First-principles data

compound & space group & case & method & remark & result \\
\hline
YMoO$_{3}$ & Pnma, no. 62 & under uniaxial strain of -1.2% in the [001] direction & DFT-PBEsol & not the ground state; doubtful & energy relative to the unstrained cell 1.011 meV/atom; uniaxial stress, positive in tension -2.296 GPa \\
In3GaAs3Sb & Pm & +0.75% uniaxial strain along [001] & SOGGA11 & - & energy relative to the unstrained cell 0.247 meV/atom; uniaxial stress, positive in tension 0.414 GPa \\
Mg$_{2}$Cd$_{5}$STe$_{6}$ & R3m, no. 160 & +2.4% biaxial strain in (0001), no Poisson relaxation & DFT-PBEsol & - & energy relative to the unstrained cell 10.47 meV/atom; mean in-plane stress, positive in tension 2.049 GPa \\
Sc$_{2}$AlN$_{3}$ & Immm, no. 71 & under uniaxial strain of +1.2% in the [010] direction & DFT-PBEsol & - & energy relative to the unstrained cell 1.329 meV/atom; uniaxial stress, positive in tension 3.571 GPa \\
MgZnTe2 & P-4m2 & -1.5% biaxial strain in the (001) plane & DFT (r2SCAN) & - & energy relative to the unstrained cell 2.351 meV/atom; mean in-plane stress, positive in tension -0.824 GPa \\
NbCoSi & F$\bar{4}$3m, no. 216 & under uniaxial strain of +4.5% in the [111] direction, other dimensions fixed & BEEF-vdW & - & energy relative to the unstrained cell 27.38 meV/atom; uniaxial stress, positive in tension 12.94 GPa \\
YSc$_{2}$InN$_{4}$ & Pmm2, no. 25 & biaxial ε$_{∥}$ = +2%, (010) plane & SevenNet-0 (machine-learned potential) & - & energy relative to the unstrained cell 9.233 meV/atom; mean in-plane stress, positive in tension 5.650 GPa \\
cubic BaSi$_{2}$ & - & under uniaxial strain of +0.5% in the [001] direction & vdW-DF3-opt2 & - & energy relative to the unstrained cell 0.107 meV/atom; uniaxial stress, positive in tension 0.290 GPa \\